First-principles data

We ran HSE06 on a P dopant on a Ga site (PGa) in gallium arsenide (charge +1, spin 1/2, about C3v symmetry, nucleus: As with 1 P at 2.46 Å and 3 Ga at 2.48 to 2.49 Å, with the most spin, mean of 3 alike) and found that its quadrupole coupling constant e²qQ/h of ⁷⁵As is 137 MHz, its quadrupolar asymmetry parameter η_Q is 0.08, its Voronoi atomic spin population ρ is 0.164 electrons, its s-orbital spin population in the atom's PAW sphere is 0.012 electrons, its local p-channel spin population (PAW-sphere projection) is 0.077 electrons and its N_d↑ − N_d↓ in the atom's PAW sphere is 0.001 electrons.